KSbPo2 (space group C2/c, no. 15) | r2SCAN+rVV10 shifted to the HSE06 gap | refractive index along the b axis at 589 nm: 3.20 | real part of the refractive index at 589 nm with the electric field 7° off the a axis: 3.81 | principal refractive index at 589 nm (axis nearly normal to the ab plane): 5.68
Pd5Cu2Ga (space group Pbam, no. 55) | r²SCAN | mean Bader atomic volume of palladium: 15.7 Å3 | mean Bader atomic volume of copper: 11.1 Å3 | mean Bader atomic volume of gallium: 10.9 Å3
Tl3In3VBr8 (space group R-3m, no. 166) | r2SCAN+U+rVV10 | splitting between the top valence band and the next same-spin band: 0.00 eV
Ra4LaIr3O12 (space group C2/m) | r²SCAN | mean Bader atomic volume of radium: 26.5 Å3 | mean Bader atomic volume of lanthanum: 17.2 Å3 | mean Bader atomic volume of iridium: 11.5 Å3 | mean Bader atomic volume of oxygen: 13.3 Å3
La3Ni2Au4 (space group C2/m, no. 12) | r²SCAN | real part ε1 of the complex permittivity for 633 nm light: -2.6 | imaginary part of the relative permittivity at 633 nm: 15
Ba2CaUO6 (space group C2/m) | r2SCAN shifted to the HSE06 gap+SOC | E_onset (direct absorption, α = 1/μm): 4.09 eV | calculated energy difference ΔE (absorption onset minus band gap): 0.27 eV | E_onset (direct absorption, α = 10/μm): 5.51 eV | absorption coefficient at 589 nm from direct transitions: 0.00 per μm | ideal PCE at 0.5 μm absorber thickness (direct transitions only): 0.1 %
Pr(ClO3)3·2H2O (space group P212121, no. 19) | r2SCAN+rVV10 shifted to the HSE06 gap | long-wavelength refractive index: 1.68 | ε_inf: 2.83 | real part of the complex refractive index at 589 nm: 1.70 | long-wavelength Δn: 0.094 | birefringence at 589 nm: 0.099 | Vd: 54
KAc(SO4)2 (space group P-1, no. 2) | r²SCAN | electron effective mass m*: 0.52 m0
BaAg2BiP (space group P4/nmm, no. 129) | r2SCAN+rVV10 | shear elastic modulus: 26.0 GPa | Young's modulus E: 68.6 GPa | ν: 0.32 | density ρ: 7.94 g cm⁻³ | hydrostatic bulk modulus: 63.0 GPa | Ranganathan–Ostoja-Starzewski anisotropy index: 0.19
Po2Se3 (space group C2/m, no. 12) | r2SCAN+rVV10 | shortest Po–Se distance: 2.88 Å
CsMgSbCl6 (space group P312, no. 149) | r2SCAN+rVV10 | E above hull: 56 meV per atom | cohesive energy: 3.21 eV per atom | density ρ: 2.73 g cm⁻³ | E_form (SOC): -1.735 eV per atom
MgRhCuAg (space group F-43m) | r²SCAN | atomic volume: 14.5 Å^3/atom
Hf2FeAu (space group P4/mmm) | r²SCAN | modulus of the Hf atomic spin moment with SO coupling: 0.27 μ_B | modulus of the Fe atomic spin moment with SO coupling: 1.88 μ_B
LiSr2CoN2 (space group P42/mnm) | r2SCAN shifted to the HSE06 gap | refractive index perpendicular to the c axis at 589 nm: 3.24 | c-axis refractive index at 589 nm: 3.02
MgRh2Ge (space group P4/mmm) | r²SCAN | interband ε2 at 3 eV: 15 | interband ε2 at 5 eV: 7.0
NdHoGeCl2 (space group P3m1, no. 156) | HSE (remark: 4f levels left out) | calculated minimum direct band gap: 0.85 eV
Y12MgCo5 (space group Immm, no. 71) | r²SCAN | magnetic moment per atom: 0.00 μB/atom
Mg2Ni3Ir (space group P63/mmc, no. 194) | r²SCAN | formation energy per atom: -0.26 eV per atom
LaYCu (space group I4mm, no. 107) | r²SCAN | formation energy per atom: -0.08 eV per atom
Cu2MgF6 (space group Pnnm) | r2SCAN+U | per-atom electron population of the occupied Cu(3d) states: 9.1 | centroid of the occupied Cu 3d PDOS (E_VBM = 0): -2.72 eV | per-atom electron population of the occupied F(2p) states: 5.8 | centroid of the occupied F 2p PDOS (E_VBM = 0): -2.94 eV
BaSrGa2Al2 (space group P4mm) | r²SCAN | magnitude of e²qQ/h at the Sr site: 23.8 MHz | position of the highest-frequency peak in the strontium NQR spectrum: 3.97 MHz | electric field gradient (EFG) Vzz at aluminum nuclei: -1.61 ×10²¹ V/m² | asymmetry parameter of the electric field gradient at Al: 0.24 | magnitude of e²qQ/h at the Al site: 5.72 MHz | position of the highest-frequency peak in the aluminum NQR spectrum: 1.70 MHz
CaCu4Sb2 (space group R-3m) | r²SCAN | plasma frequency: 3.66 eV | Fermi velocity vF (rms): 6.06 ×10⁵ m/s | λ × ρ0: 23.9 ×10⁻¹⁶ Ω m² | minimum plasma frequency: 3.42 eV | maximum Drude plasma frequency: 3.78 eV | product of resistivity and electron mean free path along the most favourable axis: 22.4 ×10⁻¹⁶ Ω m²
ordered Sr0.5Ca0.5Au (space group Amm2, no. 38) | r²SCAN | daylight transmission at 10 nm thickness: 55 % | width of the energy range where the principal components of Re ε differ in sign: 0.00 eV | ⟨ε2^inter⟩ (800–2500 nm): 24
C13H3BBr6F2N2S (space group P-1, no. 2) | r2SCAN+rVV10 | atomic volume: 16.4 Å^3/atom
Al2TiCl8 (space group P21/c) | r2SCAN+U+rVV10 | calculated minimum direct band gap: 2.48 eV
ScAu4Si2 (space group Cmmm, no. 65) | r²SCAN | density of electronic states at εF: 0.30 per eV per atom
C13H11Cl2NO2S (space group P-1) | HSE | calculated bandgap energy: 4.27 eV
Bi3Te (space group Pmmn) | r2SCAN+rVV10 | real part ε1 of the complex permittivity for 633 nm light: -33 | imaginary part of the relative permittivity at 633 nm: 8.0
K2AcNpTe4 (space group P2/m, no. 10) | r2SCAN+rVV10 | shortest Np–Te distance: 3.20 Å | shortest Ac–Te distance: 3.31 Å | shortest K–Te distance: 3.48 Å
RbKGeSeS2 (space group C2/m, no. 12) | r2SCAN+rVV10 | stiffness coefficient c46: -0.9 GPa
La2Pd2In (space group P4/mbm, no. 127) | r²SCAN | electric field gradient (EFG) Vzz at lanthanum nuclei: -2.20 ×10²¹ V/m² | asymmetry parameter of the electric field gradient at La: 0.37 | magnitude of e²qQ/h at the La site: 11.0 MHz | position of the highest-frequency peak in the lanthanum NQR spectrum: 2.32 MHz | electric field gradient (EFG) Vzz at palladium nuclei: 12.0 ×10²¹ V/m² | asymmetry parameter of the electric field gradient at Pd: 0.58
Cs3KAu2H6 (space group P-3m1, no. 164) | r2SCAN+rVV10 | shortest Au–H distance: 1.72 Å | shortest K–H distance: 2.70 Å | shortest Cs–H distance: 2.93 Å